[r²SCAN] Mg₃InSn₂ in C2/c, no. 15: calculated electronic band gap E_g with SOC included = 0.00 eV
[r²SCAN] Ca₂LaAg₄ in Immm, no. 71: E_f = -0.28 eV atom⁻¹